r2SCAN molecular dynamics predicts that one impact of a neutral 8 eV He atom on bare W(100) (incident along the normal, on a line that passes 1.36 Å from W at the top and 1.23 Å from W 1.5 Å below the top, slab at 0 K) (remark: not checked against measurements; one trajectory, not a mean) has a number of slab bonds that remain broken of 0.00.